DFT results

Within ωB97M-V//ωB97X-D3(BJ), the gas-phase dissociation SiCl(NH2)2⁻ → Si(NH2)2 + Cl⁻ (remark: not checked against measurements) is found to have a dissociation energy D_0 of 0.72 eV.
Within ωB97M-V//ωB97X-D3(BJ), the gas-phase unimolecular decomposition of the ZrCl4(OH2) cation to ZrCl3(OH2) + Cl⁺ (remark: not checked against measurements) is found to have a dissociation energy D_0 of 7.53 eV.